{"compound": "bare Pt(111)", "system": "tris(acetylacetonato)ruthenium adsorbed, 1.67 nm² cell", "method": "r²SCAN+rVV10", "remark": "its electronic state is in doubt; the adsorbed molecule has a nearly broken bond", "shortest distance from the molecule's C to the surface's Pt [Å]": 2.15, "shortest distance from the molecule's Ru to the surface's Pt [Å]": 2.68, "shortest distance from the molecule's O to the surface's Pt [Å]": 2.21, "elongation of the molecule's most stretched Ru-O bond on adsorption [%]": 115, "net Bader charge of the adsorbed molecule [e]": 0.17}